First-principles data

1. Li8Ag32AuF39 (P1), no spin: r2SCAN meta-GGA density ρ 7.13 g/cm3, cohesive energy E<sub>c</sub> 3.28 eV per atom
2. K<sub>5</sub>ErMo<sub>4</sub>O<sub>16</sub> (#15): r2SCAN meta-GGA density ρ 3.85 g/cm3, energy relative to the most stable decomposition products 0 meV per atom
3. MgSe<sub>2</sub> (#58): r2SCAN meta-GGA density ρ 4.36 g/cm3, energy relative to the most stable decomposition products 40 meV per atom, cohesive energy E<sub>c</sub> 3.21 eV per atom
4. Ca2HfTiO6 (R3): r2SCAN meta-GGA density ρ 5.51 g/cm3, energy relative to the most stable decomposition products 30 meV per atom, cohesive energy E<sub>c</sub> 6.75 eV per atom
5. FeGa (#53): r2SCAN meta-GGA density ρ 8.04 g/cm3, energy relative to the most stable decomposition products 73 meV per atom, cohesive energy E<sub>c</sub> 3.80 eV per atom, DOS at the Fermi level 0.26 per eV per atom
6. Fe4Pt3Au (I4/mmm): r2SCAN meta-GGA density ρ 14.74 g/cm3, energy relative to the most stable decomposition products 39 meV per atom, cohesive energy E<sub>c</sub> 5.10 eV per atom, DOS at the Fermi level 0.53 per eV per atom
7. Si8O17 (Cmm2): r2SCAN meta-GGA density ρ 1.83 g/cm3, energy relative to the most stable decomposition products 38 meV per atom, cohesive energy E<sub>c</sub> 6.29 eV per atom
8. Ni5Pt3 (P3m1): DFT (PBEsol) density ρ 14.74 g/cm3, energy relative to the most stable decomposition products 52 meV per atom, DOS at the Fermi level 1.61 per eV per atom
9. scheelite-type PuGeO<sub>4</sub>: r2SCAN+rVV10 density ρ 8.96 g/cm3, energy relative to the most stable decomposition products 49 meV per atom, cohesive energy E<sub>c</sub> 5.91 eV per atom
10. Ti<sub>4</sub>Sn<sub>11</sub>MoO<sub>32</sub> (#69): r2SCANh density ρ 6.32 g/cm3
11. Ba<sub>2</sub>TaMoO<sub>6</sub> (#225): r2SCAN+U density ρ 7.71 g/cm3, energy relative to the most stable decomposition products -72 meV per atom
12. Pt2Cu3Be12Ge (Imm2): r2SCAN meta-GGA density ρ 7.40 g/cm3, energy relative to the most stable decomposition products 81 meV per atom, cohesive energy E<sub>c</sub> 4.30 eV per atom, DOS at the Fermi level 0.15 per eV per atom
13. CuAlSn2P4 (I-4): r2SCAN meta-GGA density ρ 4.26 g/cm3, energy relative to the most stable decomposition products 0 meV per atom, cohesive energy E<sub>c</sub> 3.72 eV per atom
14. Cs<sub>2</sub>TeSe<sub>3</sub> (#147): r2SCAN+rVV10 density ρ 3.94 g/cm3, energy relative to the most stable decomposition products 70 meV per atom, cohesive energy E<sub>c</sub> 2.85 eV per atom
15. V<sub>2</sub>W<sub>2</sub>O<sub>11</sub> (#62): r2SCAN meta-GGA density ρ 4.99 g/cm3, energy relative to the most stable decomposition products 105 meV per atom, cohesive energy E<sub>c</sub> 6.05 eV per atom
16. RbSi6C6H12I (P21/m): r2SCAN meta-GGA density ρ 2.12 g/cm3, cohesive energy E<sub>c</sub> 4.26 eV per atom